Simulation summary

At the DFT-PBEsol level, Ca$_2$AgSn (space group Amm2, #38) (-1.2% biaxial strain in the (100) plane) shows a longest Sn–X distance (X = first-shell neighbor) of 3.201 Å and a (100) out-of-plane strain of 0.791 %.
According to PET-OMAD-S (machine-learned potential), In2AlPSb2 (space group Cm) has a bulk modulus K of 52 GPa.
At the PET-OMAD-S+D3(BJ) (machine-learned potential) level, Al$_4$Se$_3$S (space group P3m1, #156) (+1.5% biaxial strain in the (0001) plane) shows a volume of 23 Å³/atom.
At the optB86b-vdW level, Pb$_2$HgSe$_3$ (space group P$\bar{3}$m1, #164) shows a computed energy band gap of 0.0 eV.
According to MACE-MPA-0+D3(BJ) (machine-learned potential), Ba$_2$SrTi$_3$O$_9$ (space group P3m1, #156) has a ΔE$_f$ of -3.3 eV/atom.
At the DFT-PBEsol level, Pd$_2$GeSi$_2$ (space group I4/mmm, #139) (on the lattice of Ni2GeSi2) shows a computed energy band gap of 0.0 eV.
At the DFT-PBEsol level, CoNiSi$_2$ (space group P4/mmm, #123) (on the lattice of CoPtSi2) shows a computed energy band gap of 0.0 eV.
At the PET-OMAD-S (machine-learned potential) level, In$_4$GaAlAs$_6$ (space group P3m1, #156) shows a polycrystalline shear modulus in the Voigt-Reuss-Hill approximation of 27.26 GPa, a VRH Young's modulus of 70.40 GPa, a c$_{11}$ of 98.05 GPa, a c$_{12}$ of 37.80 GPa, a c$_{13}$ of 31.49 GPa and a c$_{33}$ of 107.9 GPa.